Simulation summary

monoclinic AlRbS₂ (C2/c) was studied in DFT (LDA), where its E_form equals -1.40 eV per atom.
Within DFT-PBEsol, rhombohedral Ga₃InPb₂O₈ (R3̄m) is found to have an E_form of -1.58 eV per atom.
Within hybrid DFT (HSE06), rhombohedral Ag₂Au₂Mg₃ (R3̄m) (remark: doubtful: it includes the strain energy of another functional's geometry) is found to have an E_form of -0.39 eV per atom.
Within vdW-DF-cx, orthorhombic In₄Ag₂AsPTe₄ (C222) is found to have an E_form of -0.16 eV per atom.
monoclinic Sn₄Pb₄S₄Te₃Se (Cm) was studied in N12, where its E_form equals -0.34 eV per atom.
Within DFT-PBEsol, orthorhombic SrBaSi (Pnma) is found to have an E_form of -0.39 eV per atom.
Within DFT-PBEsol, Ba2UMnS5O (I4mm) is found to have an E_form of -1.74 eV per atom.
Within hybrid DFT (HSE06), Ir2Rh3Co5 (P3m1) (remark: doubtful: the cell isn't fully relaxed) is found to have an E_form of -0.10 eV per atom.
Within PET-OMat-S (machine-learned potential), orthorhombic Pb₄BaTe₅ (Immm) is found to have an E_form of -0.67 eV per atom.
orthorhombic Fe₄Ti₃ZrH₄ (Fmm2) was studied in DFT (r2SCAN) (remark: doubtful: a missing or small moment may come from starting with too little spin, or none), where its E_form equals -0.15 eV per atom.
Within rVV10, MnPdTe2 (R3m) is found to have an E_form of -0.15 eV per atom.
tetragonal La₂AsTe (P4/mmm) was studied in AM05 (remark: doubtful: it includes the strain energy of another functional's geometry), where its E_form equals -1.56 eV per atom.
Within DFT-PBEsol, tetragonal Ti₈Si (I4/mmm) is found to have an E_form of -0.20 eV per atom.
Cr3W4CN6 (P3m1) was studied in hybrid DFT (HSE06) (remark: doubtful: it includes the strain energy of another functional's geometry), where its E_form equals 0.05 eV per atom.
triclinic CdZnGe₂As₄ (P1) was studied in DFT-PBEsol, where its E_form equals -0.08 eV per atom.
tetragonal ordered Mg₀.₅Zn₀.₅Te (I4̄2d) was studied in DFT-PBEsol, where its E_form equals -0.60 eV per atom.